First-principles data

## zinc blende gallium arsenide, point defect W_Ga, charge 0, spin 1/2, about D2d symmetry, nucleus: As with 4 Ga at 2.45 to 2.46 Å, 4.7 Å from the atom with the most spin, mean of 4 alike
PBEsol on HSE06 geometries results
remark: the ground state is unsure; the isotropic part lacks core polarization; in a test radical the isotropic part was over 25% off the all-electron value
Fermi contact hyperfine constant of ⁷⁵As: 6.00 MHz
b(⁷⁵As) (anisotropic hf term, A∥ = a + 2b): 0.78 MHz